Calculations on silicon-site bismuth (Bi_Si) (site 4 of 4) in CoPd3Si4 [Pm] (1 out of 16) with GGA-PBEsol yield a substitutional energy of 2.25 eV.
With r²SCAN, we obtain for boron-site nitrogen (N_B) in Sc2Rh5B2Si [P4/mbm] (1 out of 8) an a of 9.085 angstrom, a c of 3.135 angstrom and a relative change in volume per atom of 0.517 %.
Calculations on Mn2FePtNi8 [Cm] with HSE12s yield a calculated band-gap energy of 0.00 eV.
With r²SCAN, we obtain for a Rb2MnCu2Te4(110) slab [C2/m] (film 7.6 angstroms in thickness) a mean nearest-neighbour distance of 2.757 angstrom, a distance between the top and bottom atomic planes of the slab of 8.157 angstrom and a shortest interatomic distance of 2.413 angstrom.
Calculations on the (110) surface of W4Rh5Zn [P4/mmm] (5.8 Å film) with PET-MAD-S 1.6 (machine-learned potential) yield a specific surface energy of 3.15 J m⁻².
With GGA-PBEsol, we obtain for titanium-site strontium (Sr_Ti) in TiAu2 [I4/mmm] (1 out of 9) an electronic density of states near the Fermi level (within about 0.4 eV) of 0.639 states/eV per atom, a spin polarization near EF of 16.20 %, a net spin magnetisation per cell of 1.783 μB and a maximum local spin moment of 0.270 μB.
Calculations on a Sc2Al3Ge2(100) slab [C2/m] (film 9.6 angstroms in thickness) with GGA-PBEsol yield an electronic density of states near the Fermi level (within about 0.2 eV) of 0.568 states/eV per atom.
Calculations on a (100) film of CoPt2Ni4 (about 8 Å thick (on the ordered crystal's own axes), with Pd for the outermost Pt) with HSE (remark: doubtful) yield a work function of 4.14 eV.
Calculations on a film, in (001) orientation, of ScGaAl (around 8 Å in thickness, indices relative to the ordered structure's axes, outermost Ga exchanged for In) with GGA-PBEsol yield a mean nearest-neighbour distance of 2.683 angstrom, a thickness t measured between outermost atomic centres of 7.154 angstrom and a nearest-neighbour distance from a substitution site to the rest of the slab of 2.749 angstrom.
With GGA-PBEsol, we obtain for ZnHgGe2P2As2 [P1] a S-wave velocity of the polycrystalline material of 2.575 km/s and a Debye temperature (elastic) of 303.0 K.
With HSE, we obtain for the (11-20) surface of Mg8Ag6Sn [R-3] (8.0 Å film) a calculated band-gap energy of 0.00 eV.
Calculations on an isolated sheet of CaZnAsCl with N12 yield a calculated maximum gap around the Fermi energy of 0.986 eV and a calculated HOMO-LUMO gap of 0.986 eV.
Calculations on MnAu2Ga [Fm-3m] with r²SCAN (remark: without LO-TO splitting) yield a top zone-centre optical mode of 164 cm⁻¹.
With PET-OMat-S (machine-learned potential), we obtain for CaTaGe [P4/nmm] a lowest zone-center optical phonon frequency (negative if imaginary) of 108.0 cm⁻¹.
With PBEsol+DMFT, we obtain for tantalum-site tungsten (W_Ta) in TaMo3 [P4/nmm] (1 out of 8) a largest lasting magnetic moment of any d shell in the paramagnetic regime of 0.088 μB and a largest instantaneous d-shell magnetic moment of 1.754 μB.
Calculations on the (11-20) surface of Mo2CoNiSi2 [R3m] (3.9 Å film) with r2SCAN+rVV10 yield a work function of 4.76 eV.
Calculations on HgZn3Se4 [P3m1] with r²SCAN yield a hole effective mass (harmonic mean over directions) of 0.279 m_e.
With r²SCAN, we obtain for Hf3Ir2PdZnIn2 [Amm2] an E_f of -0.74 eV/atom.
With HSE, we obtain for V2CS [R-3m] a calculated band-gap energy of 0.00 eV.
Calculations on a Mg2Zr2Ti(110) slab [I4/mmm] (film 4.3 angstroms in thickness) with LDA yield a work function of 3.85 eV.
Calculations on K4LiCuAsSb [Cm] with GGA-PBEsol (remark: doubtful) yield a hole effective mass (harmonic mean over directions) of 1.648 m_e.
With rMS-RPBEl, we obtain for a neutral Sc vacancy (3-fold site) in Sc3C2 [P-3m1] (35-atom cell, C-rich) (remark: doubtful: it includes the strain energy of another functional's geometry) an E_f of 4.21 eV.
Calculations on the (010) surface of WRuCu2Al6 [Amm2] (4.3 Å film) with r2SCAN+SOC (remark: doubtful: it includes the strain energy of another functional's geometry) yield a specific surface energy of 1.46 J m⁻².
Calculations on Cs2GeF2Br4 [I4/mmm] with GGA-PBEsol yield an average electron effective mass of 0.61 m_e.
With LDA, we obtain for the (110) surface of GaGe2Sb [I-42d] (10.4 Å film) an electronic density of states near the Fermi level (within about 0.2 eV) of 0.162 states/eV per atom.
Calculations on a neutral Pd vacancy (site 1 of 3) in La2Pd4Al3Si [P-4m2] (30-atom cell) with HISS yield an electronic density of states near the Fermi level (within about 0.4 eV) of 0.441 states/eV per atom.
With HSE, we obtain for a Ba3Ca(110) slab [P4/mmm] (film 6.8 angstroms in thickness) (remark: doubtful: it includes the strain energy of another functional's geometry) a specific surface energy of 0.32 J m⁻².
Calculations on Cu2HfAs2 [P-3m1] with r²SCAN yield an electronic density of states near the Fermi level (within about 0.4 eV) of 0.163 states/eV per atom.
With LDA, we obtain for a CsTl4I5(100) slab [Immm] (film 9.9 angstroms in thickness) a valence band maximum below the vacuum level of 5.27 eV.
With HSE, we obtain for a Hf2CSe(11-20) slab [P63/mmc] (film 6.8 angstroms in thickness) (remark: doubtful: it includes the strain energy of another functional's geometry) a specific surface energy of 2.27 J m⁻².
Calculations on NbRh5In4 [P4/mmm] with GGA-PBEsol (remark: without LO-TO splitting) yield a top zone-centre optical mode of 211 cm⁻¹.
With GGA-PBEsol, we obtain for carbon-site boron (B_C) (site 1 of 3) in EuH2C2O6 [Amm2] (1 out of 8) a net spin magnetisation per cell of 25 μB and a maximum local spin moment of 6.250 μB.